DFT results

| Formula | Symmetry | System | Functional | Remark | Result |
|---|---|---|---|---|---|
| biaxially strained H-covered Si(001)-(2×1), ε = +3.0% | - | reaction Si3H8(g) + H* → SiH3* + Si2H6(g) (exchange with a surface group; the molecule's Si atom gives one of its own H atoms to the leaving group, and takes the surface's) at a surface Si atom, 2.51 nm² supercell | transition-state theory on ωB97M-V//r²SCAN+rVV10 with a CCSD(T) cluster correction | not checked against measurements | log10 of the rate constant of crossing the barrier in s⁻¹ (from the adsorbed state, 800 °C) 3.2; log10 of the rate constant of crossing the barrier in s⁻¹ (from the adsorbed state, 1000 °C) 4.7 |
| (Er, H) co-doped anatase TiO₂ (1 Er_Ti + 1 H_i in 8 f.u.) | - | lowest-energy arrangement identified, unstressed, Cm, a ≤ b in the ideal anatase setting | r²SCAN+rVV10 | not checked against measurements; functionals disagree on whether it's polar; the cell is polar, so this may be a frozen ferroelectric's response; includes local shifts around the defects | ionic polarization from formal charges 5.4 μC/cm² |
| InGaZnO₄ in the amorphous phase | - | O atom (bonded to 3 In and 1 Zn; 3.90 Å from the defect) at an O vacancy holding two H (charge 0; as two H on metals; the missing O was bonded to 1 Ga and 2 Zn; nearest metals Zn at 1.5 Å, Zn at 2.7 Å, Zn at 2.8 Å, Zn at 3.5 Å and Ga at 3.5 Å) | LAK on r²SCAN geometries | such values missed their lab check; a learned potential made the glass; the structure isn't a minimum in HSE06; includes a lasting rearrangement of the glass | quadrupole coupling C_Q of ¹⁷O 1.91 MHz |
| ethylenediamine-assisted hydrolysis of the Si–O bond in Si(OSiH₃)₂(OH)-OSiH₃ (SiO₂ cluster model) in aqueous solution | - | 3 additional explicit waters, etchant concentration 1 mol/L, associative mechanism, alternative to the lowest-energy path located | r²SCAN-D4/SMD//B3LYP-D4 | this method missed its lab check | Gibbs energy barrier at 25 °C (largest rise from the reactants or any minimum reached first) 43.5 kJ/mol |
| HfO₂(1̄11) (monoclinic, hydroxylated, terminal OH 2.3/nm², bridging OH 2.3/nm²) | - | band of the Hf-O stretch of OH bonded to Hf (one mode per cell) at the reacting site after the step O-H* + HfI4 → O-HfI3* + HI, 1.3 nm² surface cell | rev-vdW-DF2 | not checked against measurements; the product may have lower forms | infrared intensity (per cell, field normal to the surface) 16 km/mol |
| dehydrated a-SiO₂ surface carrying free OH groups (1.4 per nm²) alongside strained, exposed Si atoms | - | C atom (bonded to 3 H and C) of intact adsorbed BuOH, surface coverage 0.69 nm⁻² | PBEsol ΔSCF on r²SCAN+rVV10 geometries | its lab check passed, but had no case like this; one small patch, and a learned potential made the glass; the surface is metastable, as it has a lower form | core-level C 1s binding energy (from the vacuum level of the adsorbate-free surface, calibrated to one measured line) 290.51 eV |
| splitting of an adsorbed N₂ molecule into 2 N adatoms on Mo(110) | - | - | harmonic transition-state theory on RPBE//rev-vdW-DF2 | - | log10 of the forward rate constant in s⁻¹ (200 °C) 7.6; log10 of the forward rate constant in s⁻¹ (300 °C) 8.6; log10 of the forward rate constant in s⁻¹ (400 °C) 9.4; log10 of the backward rate constant in s⁻¹ (300 °C, per site at unit coverages) -9.0; log10 of the reaction probability per collision from the gas (300 °C) -1.1 |
| the asymmetric 88° grain boundary (0 -1 1)/(2 3 -1) in δ-Ni2Si | - | - | PBEsol + Landauer transport | the same calculation in r2SCAN missed its lab check on pure metals' clean boundaries | specific resistance 1.68 fΩ m²; mean electron reflection probability (incident from the (0 -1 1) grain) 51.3 %; mean electron reflection probability (incident from the (2 3 -1) grain) 53.3 %; Landauer conductance per area 0.3121 ×10¹⁵ S/m² |
| Al atom inserted into amorphous TiB₂ | - | starting positions at the largest voids, after relaxation, mean over sites | r²SCAN | a learned potential made the glass | Bader charge of Al (at the easiest hop's saddle) 1.53 e; Bader volume of Al (at the easiest hop's saddle) 8.5 Å³; magnetic moment of Al (at the easiest hop's saddle) 0.0 μB; distance from Al to its nearest atom (at the easiest hop's saddle) 2.07 Å |
| amorphous Ga-Zn mixed oxide with a molar Ga-to-Zn ratio of 2:1 | - | Zn atom (bonded to 4 O at 1.92 to 2.23 Å), quenched sample no. 1, free of defects | r²SCAN | such values missed their lab check; a learned potential made the glass | quadrupole coupling C_Q of ⁶⁷Zn 28.3 MHz; field-gradient asymmetry η 0.43 |
| F at the Σ5 (310)[001] symmetric tilt grain boundary of Cu (fcc) | - | substitutional (Cu replaced), solute loading 1.24 atoms per nm² | r²SCAN + Landauer transport | this method missed its lab check on pure metals' clean boundaries | specific resistance added to the clean boundary's 0.107 fΩ m²; specific resistance 0.260 fΩ m²; mean electron reflection probability 22.9 %; Landauer conductance per area 0.8812 ×10¹⁵ S/m² |
| MgCl2(10-14) | - | reaction MgI* + Cl* + HI(g) → MgI2* + HCl(g) at a top Mg atom (originally bonded to 5 Cl), 1.56 nm² cell | ωB97M-V//r²SCAN+rVV10 | not checked against measurements | reaction energy of the ligand's uptake 0.11 eV |
| dissociative electron attachment to gas-phase VOBr₃ yielding VBr₃⁻ + O | - | - | CCSD(T)//ωB97X-D3(BJ) | not checked against measurements; a large triples correction | thermochemical threshold energy at 0 K 3.03 eV |
| the reaction SiBrCH3* → SiCH3* + Br* on Si-terminated hexagonal MoSi2(10-11) | - | - | harmonic transition-state theory on r²SCAN+rVV10//rev-vdW-DF2 | the same calculation in rev-vdW-DF2 missed its lab check on barriers; the surface itself rearranges; no saddle, as the path falls straight to the products | log10 of the forward rate constant in s⁻¹ (200 °C) 12.3; log10 of the forward rate constant in s⁻¹ (300 °C) 12.3; log10 of the forward rate constant in s⁻¹ (400 °C) 12.3; log10 of the backward rate constant in s⁻¹ (300 °C, per site at unit coverages) 6.3 |
| intergranular self-diffusion of ruthenium along the (101̄1)[12̄10] symmetrical tilt boundary in its hcp phase | - | - | GGA-PBEsol | the same calculation in r2SCAN missed its lab check | formation energy of the Ru vacancy 2.15 eV; formation energy of the Ru self-interstitial 5.86 eV |
| HF₂⁻-mediated Ge–O bond scission in the GeO₂ model cluster Ge(OH)₃-OGeH₃ in water | - | associative pathway, 3 additional explicit waters, etchant concentration 1 mol/L | ωB97M-V/C-PCM//B3LYP-D4 | this method missed its lab check | Gibbs energy of the product complex relative to the separated reactants (25 °C) -5.4 kJ/mol |
| freestanding (001)-oriented monoclinic ZrO₂ (P21/c) thin film with a thickness of 4 cation layers | - | double-sided H₂O adsorption, 2 per side per 27 Å² cell | one-shot HSE06 on r²SCAN+rVV10 orbitals and geometries | the same calculation in r2SCAN+rVV10 missed its lab check | surface energy (mean of both faces, relative to the crystal and free H2O at 0 K) 0.0 J/m²; energy change from the bare film (per H2O taken up, negative if favorable) -1.193 eV |
| wurtzite GaN:Zn (6.25% of cation sites) with compensating N vacancies (2.08% of N sites) | - | zero stress, one Ga₄₅Zn₃N₄₇ special quasirandom structure (SQS) | r²SCAN+rVV10 | this method missed its lab check | optical permittivity perpendicular to c 5.66; optical permittivity along c 5.84 |
| self-trapped holes (a peroxide at charge +2) in amorphous In-Ga oxide (In:Ga = 3:1) | - | on atoms within a few Å of an O site at the top of the valence band, originally bonded to In at 2.01 Å, In at 2.09 Å, In at 2.11 Å, Fermi level at the conduction band minimum, against the perfect film | HSE06 (relaxed in HSE06) | a learned potential made the glass; not checked against measurements, and a related check on crystals missed; one site in one model | formation energy (charge +2) 2.33 eV; formation energy (charge +1) 1.54 eV |
| zinc-blende SiGe | F-43m | interstitial F next to interstitial O, an ordered alloy, charge -1, atom: O with 1 Si at 1.63 Å and 1 Ge at 1.82 Å, part of the defect | r²SCAN ΔSCF | such values missed their lab check; one k-point can split like atoms by about 0.3 eV | core-level O 1s binding-energy shift (relative to interstitial O at charge 0) -0.45 eV; initial-state part of the O 1s shift (relative to interstitial O at charge 0) -0.40 eV; final-state (screening) part of the O 1s shift (relative to interstitial O at charge 0) -0.05 eV |
| α-Al₂O₃(0001) (hydroxylated, bridging OH: 15.3 nm⁻²) | - | gain peak (mostly the antisymmetric deformation of CH3 bonded to N) in the infrared difference spectrum (after less before, reacting groups only, field normal to the surface, 20 cm-1 line width) of the step O-H* + SiMe2(NMe2)2 → O-SiMe2(NMe2)* + HNMe2, 1.4 nm² surface cell | r²SCAN+rVV10 | such values missed their lab check in r2SCAN+rVV10; the product may have lower forms | harmonic wavenumber 1506 cm-1 |
| splitting of cyclo[CH(SiH)CHCHCHCH] into cyclo[CH(Si)CHCHCHCH] and atomic hydrogen on silicon-terminated PtSi(011) (all species adsorbed, axes b < a < c) | - | - | harmonic transition-state theory on r²SCAN+rVV10//rev-vdW-DF2 | the same calculation in rev-vdW-DF2 missed its lab check on barriers | log10 of the forward rate constant in s⁻¹ (200 °C) 7.9; log10 of the forward rate constant in s⁻¹ (300 °C) 8.9; log10 of the forward rate constant in s⁻¹ (400 °C) 9.5; log10 of the backward rate constant in s⁻¹ (300 °C, per site at unit coverages) 6.1 |
| In-Ga-Zn oxide (amorphous, 1:2:1 metal atomic ratio) | - | O atom (bonded to 1 In and 2 Ga at 1.85 to 2.19 Å), quenched sample no. 2, free of defects | LAK on r²SCAN geometries | such values missed their lab check; a learned potential made the glass | quadrupole coupling C_Q of ¹⁷O 4.26 MHz |
| the gas-phase reaction WHF3 → WF2 + HF | - | - | transition-state theory on ωB97M(2)//PBE0-D3(BJ) | not checked against measurements | log10 of the high-pressure rate constant in s⁻¹ (200 °C) -17.3; log10 of the high-pressure rate constant in s⁻¹ (300 °C) -11.9; log10 of the high-pressure rate constant in s⁻¹ (400 °C) -8.2 |
| aqueous cleavage of the Si-N bond of Si(NH2)3-NHSiH3 (a cluster model of silicon nitride) by water (helped by acetic acid) | - | associative pathway, 3 additional explicit waters, etchant concentration 1 mol/L | LC-ωPBE-D3(BJ)/SMD//B3LYP-D4 | this method missed its lab check; the change with temperature is unreliable; ωB97M-V's Si-N barriers are far below those from measured etch rates | log10 of the Eyring rate per bond in s⁻¹ (80 °C, 1 mol/L of etchant) 8.3 |
| KTaO₃ with the perovskite structure | - | pseudomorphic (001) layer, equibiaxial strain -3%, crystal symmetry P4mm, pseudocubic axis convention a ≤ b | r²SCAN+rVV10 | not checked against measurements; functionals give different space groups | lattice constant a 3.863 Å; lattice constant b 3.863 Å; lattice constant c 4.113 Å; volume per formula unit 61.36 Å³; mean bond angle at the anions that join octahedra 172.3 degrees |
| ZrAl | Cmcm | jump of one host Zr atom into a neighboring Zr vacancy, 3.36 Å jump with fractional vector 0.5, -0.18, 0.5 | GGA-PBEsol | not checked against measurements | energy barrier 1.45 eV |
| TiN(100) (clean surface) | - | reaction HfCl4 → HfCl3* + Cl* at a full inhibitor layer of pyridine (bound by pyridine → C5H4N* + ½ H2; 4.5 per nm²), in-plane cell area 1.78 nm², pressure of the gas 10 Pa | transition-state theory on rev-vdW-DF2//r²SCAN+rVV10 | not checked against measurements; from a constrained structure, not a true saddle; other bonds change too; the inhibitors move aside, over an unknown barrier; the product can fall back, so it assumes a further step that takes 1 s; the top may be a constrained point on the way into the layer; with estimated vibrations | log10 of the net rate per site in s⁻¹, ignoring competing reactions (150 °C) -19.4; log10 of the net rate per site in s⁻¹, ignoring competing reactions (250 °C) -16.9; log10 of the net rate per site in s⁻¹, ignoring competing reactions (350 °C) -16.3 |
| an extra Mo atom in silicon-rich hydrogenated amorphous silicon nitride (SiN:H) with 13% H | - | mean over cells' lowest sites | PBEsol on r²SCAN geometries | not checked against measurements; the glass is a bond-switching model | transition level above valence band (+2/0) 0.57 eV |
| the reaction Ir(EtCp)(chd)* → Ir(cyclo[CH2CHCHCHCHCH])(EtCp)* + H* on Ir(111) precovered with 7.4 O per nm² | - | 1.61 nm² cell, chd: 1,3-cyclohexadiene | rev-vdW-DF2 | - | C-H distance in the transition state (breaking bond) 1.48 Å; magnitude of the transition state's imaginary frequency (rigid slab) 630 cm-1; net Bader charge on the adsorbate in the transition state 0.72 e; zero-point correction to the forward barrier -0.13 eV |
| Zr-substituted beta-Ga₂O₃ (C2/m, Ga-site fraction 2.5%, dopant concentration 9.5×10²⁰ cm⁻³) | - | neutral dopant in a periodic supercell, site coordinated by 6 O, undoped r2SCAN lattice parameters, without SOC | LAK on r²SCAN geometries | the same calculation in HSE06 missed its lab check | optical effective mass along a (undoped host with as many electrons in rigid bands) 0.436 m_e; optical effective mass along b (undoped host with as many electrons in rigid bands) 0.425 m_e; optical effective mass normal to a and b (undoped host with as many electrons in rigid bands) 0.419 m_e |
| Mo(CO)₆ on clean Ta-terminated θ-TaN(0001) | - | molecular adsorption, coverage 1.12 nm⁻² | r²SCAN+rVV10 | the program warned about an electronic state; partly dissociated, with a bond stretched by over 18%; the surface is metastable, as it has a lower form; at best metastable, as a reacted form is lower in r2SCAN+rVV10 | net Bader charge on the adsorbate -5.81 e; work function change on adsorption -0.27 eV |